Simulation summary

wurtzite AlN with Be on 12.5% of the cation sites and Ge on 12.5% of the cation sites, stress-free, one quasi-random Al36Be6Ge6N48 cell
functional: r2SCAN+rVV10
mean dimensionless internal parameter, u: 0.3807